Simulation summary

| compound | case | method | bond length averaged over the stretching bonds [Å] | Cartesian IFC between the bonded atoms in the bond direction [eV/Å²] |
|---|---|---|---|---|
| hydroxylated α-cristobalite SiO2(101) (single silanols, 4.9 OH/nm²) | band of the O-H stretch of OH bonded to Zr (the 3rd highest in wavenumber of 3 such; one mode per cell) at the reacting site before the step Zr-O-H* + Hf(NMe2)4 → Zr-O-Hf(NMe2)3* + HNMe2 (earlier: ZrCl4 binds at O-H and loses Cl as HCl, then H2O replaces the grafted group's Cl with OH, releasing HCl (three times)), cell area 1.6 nm² | r²SCAN+rVV10 | 0.963 | 49.4 |